DFT results

Within r²SCAN, tetragonal Sc₂ZrGa₂ (P4/mbm) is found to have a DOS(EF) of 0.82 per eV per atom.
Within r²SCAN, monoclinic Ag₂S₂O₇ (C2/m) is found to have a number of 4d electrons per silver atom in filled states of 9.9, an occupied Ag 4d band center relative to the valence band maximum of -1.18 eV, a number of 3p electrons per sulfur atom in filled states of 1.1, an occupied S 3p band center relative to the valence band maximum of -7.02 eV, a number of 2p electrons per oxygen atom in filled states of 4.8 and an occupied O 2p band center relative to the valence band maximum of -4.37 eV.
Within r²SCAN, trigonal U₂N₃ (P3̄m1) is found to have a magnetic moment on the uranium atom of 1.25 μ_B.
clinopyroxene NaInGe₂O₆ was studied in r²SCAN, where its B/G ratio equals 2.00, its longitudinal sound velocity equals 5.34 km s⁻¹, its shear-wave speed cs equals 2.93 km s⁻¹, its average sound velocity equals 3.26 km s⁻¹, its Debye temperature equals 418 K and its minimum lattice thermal conductivity equals 1.2 W/m·K.